Simulation summary

Zr9S2 [I41/amd], at 600 K / DFT (r2SCAN) (remark: metallic, and in good metals electrons carry most of the heat; the lattice part leaves out scattering by electrons, so may be too high) / lattice thermal conductivity κL 2.3 W/m-K / phonon thermal conductivity of the isotopically pure crystal 2.4 W/m-K / lattice thermal conductivity of a polycrystal with 100 nm grains 1.7 W/m-K / lattice thermal diffusivity αL 1.2 mm²/s / isochoric heat capacity per unit volume 1.94 MJ/(m³ K) / specific-heat-weighted anharmonic phonon linewidth in percent of frequency 1.8
hexagonal Mg₂NSb [P6₃/mmc] / DFT (r2SCAN) / Mg-projected mean phonon frequency 292 1/cm / Sb-projected mean phonon frequency 70 1/cm / N-projected mean phonon frequency 482 1/cm
monoclinic IrO₆Y₂ [P2₁/c], T/K = 300 / DFT (r2SCAN) / median group velocity of heat-carrying phonons along the direction of lowest thermal conductivity 1.4 km s⁻¹ / median lifetime of phonons carrying heat along the worst-conducting direction 9.5 ps
monoclinic Ba₃N₇P₃ [P2/c], n-type conduction / r²SCAN + SOC / S at carrier concentration 1e+18 cm⁻³ and T = 300 K -653 uV/K / S at carrier concentration 1e+19 cm⁻³ and T = 300 K -455 uV/K / S at carrier concentration 1e+20 cm⁻³ and T = 300 K -260 uV/K / S at carrier concentration 1e+21 cm⁻³ and T = 300 K -85 uV/K
tetragonal AcClO [P4/nmm], T/K = 300 / DFT (r2SCAN) / κL,a 7.2 W/m-K / κL,b 7.2 W/m-K / lattice thermal conductivity along the c axis 2.2 W/m-K
MnC4H4O4·4H2O [P-1] / r²SCAN+U+rVV10 and HSE06 / electronic part of the relative permittivity (εel) 2.44 / vibrational part of the static dielectric constant 2.37 / refraction index 1.56 / n_max − n_min 0.152 / sub-bandgap reflectance 0.048 / clamped-ion polarisability 15.8 Å³ per formula unit
TmCuW2O8 [P2/c], at 300 K / DFT (r2SCAN) / force from third-order IFCs as % of that from second-order IFCs at classical thermal displacements 16 / four-phonon share of heat-carrying phonon scattering in per cent 11 / percentage of lattice thermal conductivity from wave-like tunnelling 26
λ-BNdO₃ / DFT (r2SCAN) / vibrational frequency with the highest IR intensity 1287 1/cm / band strength A of the most intense IR absorption 1159 km/mol / sum of IR intensities 3951 km/mol / wavenumber of the highest-lying longitudinal polar phonon 1412 1/cm
BaY2F8 [C2/m], at 600 K / DFT (r2SCAN) / lattice thermal conductivity κL 1.7 W/m-K / phonon thermal conductivity of the isotopically pure crystal 1.7 W/m-K / lattice thermal conductivity of a polycrystal with 100 nm grains 1.6 W/m-K / lattice thermal diffusivity αL 0.58 mm²/s / isochoric heat capacity per unit volume 2.86 MJ/(m³ K) / specific-heat-weighted anharmonic phonon linewidth in percent of frequency 7.8
monoclinic Cd₂IP₃ [C2/c], T/K = 600 / DFT (r2SCAN) / ω at 50% κph accumulation 30 1/cm / ω at 90% κph accumulation 144 1/cm
hexagonal Br₉Rb₃Rh₂ [P6₃/mmc] / r²SCAN+rVV10 / computed electronic band gap 1.39 eV
Sr3LaTa3O12 [R3m] / hybrid DFT (HSE06) / electronic part of the relative permittivity (εel) 4.28 / refraction index 2.07 / n_max − n_min 0.053 / sub-bandgap reflectance 0.121 / clamped-ion polarisability 31.1 Å³ per formula unit